{"formula": "GaAl3N3As", "sg": "P3m1", "case": "ε_biax = -0.8% in the (0001) plane", "xc": "DFT (r2SCAN)", "volume [Å³/atom]": 13.0}
{"formula": "BaSrZnAl", "sg": "R3m", "xc": "PET-OMat-S (machine-learned potential)", "volume [Å³/atom]": 38.1}
{"formula": "Sc3Au2Sn3", "sg": "P-62m", "xc": "DFT (r2SCAN)", "volume [Å³/atom]": 21.3}
{"formula": "MgSn5", "sg": "P-62m", "xc": "hybrid DFT (HSE06)", "volume [Å³/atom]": 25.9}
{"formula": "VAg", "sg": "Pmma", "xc": "DFT-PBEsol", "volume [Å³/atom]": 14.8}
{"formula": "MgGa2PbN4", "sg": "I-42m", "xc": "DFT (r2SCAN)", "volume [Å³/atom]": 13.1}
{"formula": "Pt2Au", "sg": "Fd-3m", "xc": "AM05", "volume [Å³/atom]": 16.6}
{"formula": "BaVBiO6", "sg": "P312", "xc": "PET-MAD-S 1.6+D3(BJ) (machine-learned potential)", "volume [Å³/atom]": 15.5}